Calculated properties

r²SCAN+rVV10 predicts that NO(ads) on bare cubic-phase TaN(100), distorted (molecular adsorption, coverage 0.65 nm⁻²) (remark: the program warned about an electronic state; the thin slab distorts; the surface is metastable, as it has a lower form; a bond of the surface opens) has a substrate deformation energy E$_{def}$,sub of 2.00 eV, an adsorbate contribution to the deformation energy of 1.51 eV, a ΔE$_{int}$ of the deformed adsorbate and slab of -6.98 eV, a nonlocal vdW term of the adsorption energy of -0.07 eV, a ΔZPE_ads of 0.07 eV and a highest harmonic ν̃ of the adsorbate of 1059 cm⁻¹. PBE0-D3(BJ) predicts that gaseous [YBr3]2 has a total dipole moment of 0.06 D, an energy of the highest-lying occupied molecular orbital of -8.57 eV, a theoretical HOMO–LUMO gap of 5.59 eV, a zero-point vibrational energy of 13.2 kJ/mol, a standard molar entropy S°_m(298 K) of 561 J/(mol K) and a harmonic frequency of the mode with the highest IR intensity of 251 cm⁻¹. r²SCAN predicts that a Ga atom (bonded to 5 O; 2.49 Å from the defect) at interstitial H (charge +1; as a hydroxyl; nearest metals Ga at 2.5 Å, Ga at 2.6 Å, In at 2.7 Å, In at 2.8 Å and In at 2.9 Å) in amorphous indium gallium oxide with an atomic In:Ga ratio of 2:1 (remark: not checked against measurements; a learned potential made the glass; without the cell's charged background, about 0.2 eV higher per unit of positive charge; with the core hole its sign may differ) has an initial-state Ga 1s core-level shift (CLS) from the mean Ga binding energy in the defect-free film of 0.07 eV and a ΔE$_B$(Ga 1s, initial state) with respect to the same site in the defect-free cell of 0.16 eV. scalar-relativistic CCSD(T) gives a system of two uncharged Ga atoms in free space (lowest potential curve found, separated-atom asymptote set to zero) (remark: not checked against measurements) an interatomic potential at 2.2 Å of -1.018 eV. r²SCAN+rVV10 gives the band of the bend of SiH bonded to three Si (4 modes per cell) at the reacting site after the step Cl* + H* → HCl(g) (with one atom from each of two neighbouring top atoms that aren't dimerised (SiH-Cl and SiH-H); each site atom also has an outer H) on (2×1) Si(001) with H termination everywhere else (2.4 nm² per periodic cell) (remark: the product may have lower forms) a lower end of the band's harmonic frequency range of 599 cm⁻¹ and a ν̃_harm of the band's highest-wavenumber component of 633 cm⁻¹. HSE06 on r²SCAN geometries predicts that an O atom (bonded to 3 Ga at 1.83 to 1.97 Å) in amorphous gallium zinc oxide with an atomic Ga:Zn ratio of 5:1 (defect-free, melt-quenched sample 2) (remark: such values missed their lab check; a learned potential made the glass) has a ¹⁷O NMR quadrupolar coupling parameter C_Q of 5.16 MHz. r²SCAN ΔSCF on r²SCAN+rVV10 geometries gives a surface In atom (bonded to 4 O, and to C of the adsorbate; 1.1 Å below the adsorbate-free surface's top heavy atom) beside intact adsorbed AlMe3 on bare a-InGaZnO$_4$ (θ = 0.86 nm⁻²) (remark: its lab check passed, but had no case like this; one small patch, and a learned potential made the glass; its calibration, in a metal, may not carry over; at best metastable, as a reacted form is lower) an E$_B$(In 3d5/2) (adsorbate-free surface E$_{vac}$ = 0, calibrated to one experimental line) of 450.37 eV. dielectric-dependent range-separated hybrid r²SCAN gives the sulfur vacancy in an isolated 2H-phase MoS$_2$ monolayer stretched biaxially by 4% (remark: such values missed their lab check) a (+/0) charge transition level above the VBM of -0.26 eV, a (+/0) charge transition level below the CBM of 2.02 eV, an ε(+1/0) − E$_{vac}$ of -6.62 eV, a (0/-) charge transition level above the VBM of 1.33 eV, a (0/-) charge transition level below the CBM of 0.43 eV and an ε(0/-1) − E$_{vac}$ of -5.04 eV. HSE predicts that a lithium–lithium defect pair (Li$_{\mathrm{Ga}}$–Li$_{\mathrm{Ga}}$) in monoclinic gallium oxide (lowest-energy configuration for each charge state) (remark: not checked against measurements) has a minimum principal component of the elastic dipole tensor for q = 0 (positive = expansive) of -5.7 eV, a median of the three elastic dipole tensor eigenvalues for the defect with charge 0 (positive when the crystal tends to expand) of 5.4 eV and a highest principal component of the elastic dipole tensor, P$_{max}$ (charge state 0, positive for expansion of the host) of 19.5 eV. scalar-relativistic r²SCAN predicts that a neutral C atom interacting with a neutral Ge atom in vacuum (energetically lowest electronic state obtained) has a highest occupied molecular orbital energy at a separation of 0.4 Å of -7.17 eV, a highest occupied molecular orbital energy at a separation of 0.45 Å of -9.03 eV, a highest occupied molecular orbital energy at a separation of 0.5 Å of -8.96 eV, a highest occupied molecular orbital energy at a separation of 0.6 Å of -8.69 eV, a highest occupied molecular orbital energy at a separation of 0.7 Å of -8.37 eV and a highest occupied molecular orbital energy at a separation of 0.8 Å of -8.23 eV. r²SCAN+rVV10 gives W in place of Hf at the 180° domain wall on (010) in polar orthorhombic (Pca21) Hf0.5Zr0.5O2 (with the tetragonal pattern reversed and the polar layers in register, which is locally Pbca, cations ordered in planes that alternate along c, charge +2, defect at (0, 0, 0) of the non-polar parent's cell, one defect per 53 Å² of wall, wall moving with oxygen crossing the cation plane) (remark: not checked against measurements) a domain-wall propagation barrier in the absence of the defect, at equal wall area of 0.743 eV. ωB97X-D3(BJ) gives the reactant complex of the gas-phase insertion MoH2Cp2 + SiF2 → MoH(SiHF2)Cp2 (2S+1 = 1) a distance between the Mo and H atoms whose bond is broken in the reaction of 1.70 Å, a Mo–H Mayer BO (bond cleaved in the reaction) of 0.69, a d(Mo–Si) for the bond formed by the reaction of 3.13 Å, a molybdenum-silicon bond order from Mayer analysis for the bond that the reaction forms of 0.39, a d(Si–H) for the bond formed by the reaction of 2.00 Å and a silicon-hydrogen bond order from Mayer analysis for the bond that the reaction forms of 0.19. RPBE ΔSCF on r²SCAN+rVV10 geometries gives a C atom (bonded to 2 H, O and C) of intact adsorbed BuOH on clean TiN(100) surface (θ = 0.86 nm⁻²) (remark: not checked against measurements; the hole is probably overscreened in this small cell) a core-level C 1s binding-energy shift (relative to C bonded to 2 H, O and C in gaseous BuOH, after adding the adsorbate-free surface's work function) of -1.58 eV. PBE0-D3(BJ)//ωB97X-D3(BJ) predicts that gaseous Ru(OAc)3 (name: tris(acetato)ruthenium) (remark: not checked against measurements) has a vertical ionization potential of 8.18 eV, an adiabatic ionization potential of 7.89 eV, a vertical first electron affinity of 1.36 eV, an adiabatic electron affinity (AEA) of 1.64 eV and a vertical detachment energy (VDE) of the anion of 1.97 eV. RPBE//rev-vdW-DF2 predicts that the reaction SiCl2F* → SiClF* + Cl* on Ni/Si-terminated NiSi(111) (remark: not checked against measurements) has a surface reaction energy ΔE, each adsorbate in its own cell of -0.47 eV. LDA on rescaled PBEsol geometries gives the close-packed A-step edge (square microfacet) on the (111) face of cubic aluminum in Fm-3m (vicinal model: unreconstructed (557), single-height steps, terrace width = 13.9 Å) (remark: such dipoles came out smaller than the few measured ones) a step-induced dipole moment μ per edge repeat (μ > 0 lowers the work function) of -0.064 D. r²SCAN+rVV10 on rescaled rev-vdW-DF2 geometries gives the Si-terminated PtSi(011) surface with one Si atom at 3.1 Å depth replaced by Ta (indices refer to a cell with b < a < c) (remark: the same calculation in rev-vdW-DF2 missed its lab check on pure metals) a formation energy of substitutional Ta on the Si site (referenced to the elemental solids) of 1.58 eV and an energy change on moving the impurity to this site from an equivalent site 5.1 Å below the surface of -0.36 eV. B3LYP-D4/C-PCM gives the first transition state for hydrolysis of the Si-O bond of the SiO$_2$ cluster model SiF$_3$-OSiH$_3$ in aqueous solution (3 further explicit waters, in pure water, associative path; at this point: Si-O forms) a Si-O bond distance (bond to the leaving group) of 1.594 Å, a magnitude of the imaginary wavenumber of 94 cm⁻¹, an interatomic distance r(Si-O) for the developing bond of 2.299 Å and an entering group–reaction centre–leaving group angle of 84 °. unimolecular rate theory on ωB97M(2)//PBE0-D3(BJ) predicts that gaseous RhH(CO)4 (10 Pa mixed with 100 Pa of N$_2$) (remark: the same calculation in ωB97M-V missed its lab check on main-group rates) has a log10 of the upper limit to the total single-step unimolecular decomposition rate in s⁻¹ at 100 °C of 3.7, a log10 of the upper limit to the total single-step unimolecular decomposition rate in s⁻¹ at 200 °C of 5.2, a log10 of the upper limit to the total single-step unimolecular decomposition rate in s⁻¹ at 300 °C of 5.9 and a log10 of the upper limit to the total single-step unimolecular decomposition rate in s⁻¹ at 400 °C of 6.3. r²SCAN+rVV10 on rescaled rev-vdW-DF2 geometries gives atomic hydrogen adsorbed on the silicon-terminated (111) surface of CoSi$_2$ (2.0 hydrogen atoms per square nanometre, energetically most favourable site) (remark: the same calculation in rev-vdW-DF2 missed its lab check on pure metals; the thin clean slab is slightly more stable with its upper planes slid) a ΔE_H = E(H*) − E(*) − ½ E(H$_2$, gas) of -0.52 eV. LAK on r²SCAN geometries gives an O atom (bonded to 1 In and 3 Zn at 1.96 to 2.23 Å) (the lower in coupling of 2 such) in amorphous indium zinc oxide with an atomic In:Zn ratio of 1:5 (defect-free, melt-quenched sample 2) (remark: such values missed their lab check; a learned potential made the glass) a ¹⁷O NMR quadrupolar coupling parameter C_Q of -2.93 MHz. PBE0-D3(BJ)//ωB97X-D3(BJ) gives the reaction Ir(O)H$_2$(g) + e⁻ → IrH$_2$⁺(g) + O⁻(g) + e⁻ (remark: not checked against measurements) a thermochemical reaction threshold ΔE(0 K) of 11.87 eV. r²SCAN + T-matrix and Boltzmann transport predicts that a silicon interstitial (Si$_{\mathrm{i}}$) in diamond-cubic germanium in Fd-3m (defect charge +2, carrier-phonon scattering not included) (remark: this method missed its lab check on dopants that give free carriers) has a lattice contribution to the thermal conductivity at 300 K with 1 × 10¹⁷ defects per cm³ of 60.3 W/mK, a lattice thermal conductivity at 300 K for a defect concentration of 1 × 10¹⁸ cm⁻³ of 59.8 W/mK, a lattice thermal conductivity at 300 K for a defect concentration of 1 × 10¹⁹ cm⁻³ of 55.9 W/mK, a phononic thermal conductivity at 300 K with 1 × 10²⁰ defects per cubic centimeter of 41.2 W/mK and a lattice thermal conductivity at 300 K for a defect concentration of 1 × 10²¹ cm⁻³ of 22.6 W/mK. r²SCAN+rVV10 gives pyridine adsorbed on bare GaN(10-10) (molecular adsorption, coverage 1.01 nm⁻²) (remark: not checked against measurements) an adsorption energy (negative if bound) of -1.69 eV.